Computed values

Within HSE, the (001) facet of orthorhombic Fe4Mn (space group Fmmm, no. 69) (9.9 Å film) (remark: doubtful) is found to have a work function of 5.0 eV.

Within GGA-PBEsol, Ba substituting for Cs in CsZn4P3 (space group P4/mmm) (1 in 4) (remark: doubtful) is found to have a substitution energy of -0.9 eV.

Within v2-sregTM, Bi substituting for S (next to 1 Co and 3 Ni) in FeCoNi4S8 (space group I-4m2) (1 in 16) is found to have a density of states within about 0.4 eV of the Fermi level of 0.557 states/eV per atom.

Within mBEEF, the (010) surface of Ga3AlBAs5 (space group Cm) (5.8 Å film) (remark: doubtful: it includes the strain energy of another functional's geometry) is found to have a surface energy of 0.7 J/m².

Within TM, tetragonal BBaPRu2 (space group I4mm, no. 107) is found to have a calculated band gap of 0.0 eV.

As_P (4-fold site) in tetragonal Cu4GeP3Sr2 (space group P-4m2, no. 115) (1 in 12) was studied in PET-OMat-S (machine-learned potential), where its substitution energy equals -0.1 eV.

Ag3GaTe4 (space group I-42m) was studied in HSE, where its density of states within about 0.4 eV of the Fermi level equals 0.529 states/eV per atom.

The (010) surface of TmSeO3Cl (space group Pnma) (6.9 Å film) was studied in GGA-PBEsol, where its mean distance to the nearest neighbour equals 1.951 Å, its distance between the film's outermost nuclei equals 5.988 Å and its shortest distance between two atoms equals 1.698 Å.

Within r²SCAN, neutral Ir_Rh (next to 2 Ir and 10 Rh) in orthorhombic IrRh3 (space group Pmmm, no. 47) (32-atom cell, Ir-rich) is found to have a formation energy of 0.0 eV.

Within PBEsol+SOC, orthorhombic Al5NiRh6 (space group Cmmm, no. 65) is found to have a density of states within about 0.4 eV of the Fermi level of 0.541 states/eV per atom, a largest spin moment on one atom of 0.502 μB and a largest orbital moment on one atom, in size of 0.060 μB.

Te_Cl in rhombohedral ClCsO3 (space group R3m, no. 160) (1 in 7) was studied in HSE06@PBE, where its calculated widest gap near the Fermi level equals 4.700 eV, its calculated gap between filled and empty levels equals 1.611 eV, its net spin moment of the cell equals 1 μB and its largest spin moment on one atom equals 0.137 μB.

The (11-20) surface of Ba2AgCu (space group R3m) (6.9 Å film) was studied in HSE, where its work function equals 2.6 eV.

orthorhombic Cu2Hf5Mo (space group Fmmm, no. 69) was studied in GGA-PBEsol, where its density equals 12.97 g/cm³ and its mean distance from Mo to its 14 nearest neighbours equals 3.070 Å.

Hf substituting for Co in C15 TiCo2 (space group Fd-3m) (1 in 16) was studied in DFT-LDA, where its density of states within about 0.4 eV of the Fermi level equals 1.416 states/eV per atom.

Within HSE, the (110) surface of In2GaSb3 (space group C2/m) (8.6 Å film) is found to have a work function of 4.4 eV.

Sc6ZnBi2 (space group P-62m) was studied in r2SCAN+D3(BJ)-ATM+SOC, where its density of states within about 0.2 eV of the Fermi level equals 1.216 states/eV per atom.

Cs10AgAuO4Te2 (space group I4/mmm) was studied in GGA-PBEsol, where its electron effective mass equals 0.52 electron masses.

orthorhombic Hf3N4Ta (space group Pmm2, no. 25) was studied in AM05, where its density of states within about 0.4 eV of the Fermi level equals 0.310 states/eV per atom.

Within r²SCAN, triclinic Al4BaO8Sr (space group P1, no. 1) (remark: doubtful: the cell and its end members may not have kept one structure) is found to have an energy of mixing from SrAl2O4 and BaAl2O4 in the C2 structure of 6.032 meV/atom.

Within DFT-LDA, Hg_Ga (site 2 of 6) in a sheet of Ga6SeTe5 (1 in 18) (remark: doubtful) is found to have a net spin moment of the cell of 0.000 μB and a largest spin moment on one atom of 0.000 μB.

A neutral Hf vacancy in ScHfAl4 (space group F-43m) (48-atom cell, from the pure elements) was studied in DFT-LDA (remark: doubtful: it includes the strain energy of another functional's geometry), where its formation energy equals 2.5 eV.

Within DFT-LDA, hexagonal C2GaSiTi4 (space group P-6m2, no. 187) is found to have a density of states within about 0.4 eV of the Fermi level of 0.385 states/eV per atom.

Within B1WC, triclinic I4Mn (space group P-1, no. 2) (remark: doubtful) is found to have a calculated widest gap near the Fermi level of 0.324 eV and a calculated gap between filled and empty levels of 0.324 eV.

Within DFT-LDA, D022 Ni3Ta (space group I4/mmm, no. 139) (remark: doubtful: it includes the strain energy of another functional's geometry) is found to have a formation energy of -0.4 eV per atom.

The (010) facet of monoclinic AsIn4NP2 (space group Cm, no. 8) (8.0 Å film) was studied in HSE, where its calculated band gap equals 1.5 eV.

The (100) facet of tetragonal SeTi3 (space group I-4, no. 82) (10.1 Å film) was studied in BEEF-vdW, where its density of states within about 0.2 eV of the Fermi level equals 1.176 states/eV per atom.

Within r²SCAN, fergusonite LuNbO4 (space group C2/c, no. 15) is found to have a formation energy of -3.4 eV per atom.

Within AM05, tetragonal Pt4V (space group I4/m, no. 87) is found to have a calculated band gap of 0.0 eV.

Al_Ni (site 5 of 6) in trigonal Co5Ni6Pt3 (space group P3m1, no. 156) (16.7% Al) was studied in N12, where its density of states within about 0.4 eV of the Fermi level equals 1.345 states/eV per atom, its spin polarisation near the Fermi level equals -60.21 %, its net spin moment of the cell equals 11.15 μB and its largest spin moment on one atom equals 1.749 μB.

Within GGA-PBEsol, KMgH9C2O10 (space group P-1) is found to have a calculated widest gap near the Fermi level of 5.212 eV and a calculated gap between filled and empty levels of 5.212 eV.

The (100) surface of ScCo2BSi (space group I4mm) (7.2 Å film) was studied in GAM (remark: doubtful: it includes the strain energy of another functional's geometry), where its surface energy equals 2.6 J/m².

Ge_Ga in cubic CoFeGaV (space group F-43m, no. 216) (25% Ge) was studied in r²SCAN (remark: doubtful), where its lattice constant a equals 5.713 Å, its mean distance from the doped site to its 8 nearest neighbours equals 2.465 Å and its change in volume per atom equals 0.337 %.